{"formula": "Sc6Au5", "sg": "Immm, #71", "case": "(0 1 3) facet", "xc": "r²SCAN", "work function [eV]": 3.19}
{"formula": "ordered CsTa0.4Nb0.6O2F2", "sg": "Pc, #7", "xc": "r²SCAN", "bulk modulus [GPa]": 57}